Simulation summary

Crystal	System	Functional	Remark	Bader charge on He [e]	Displacement of the most displaced atom of the amorphous host [Å]	Glass-network distortion energy ΔE_dist [eV]
a-Ta3N5	one He atom, solute at rest in its lowest-energy site in one amorphous cell, centred 2.37 Å from the nearest atom of the solute-free host, minimum solute–host separation r(He–N) = 2.45 Å	r2SCAN+rVV10	a learned potential made the glass	-0.03	0.09	0.02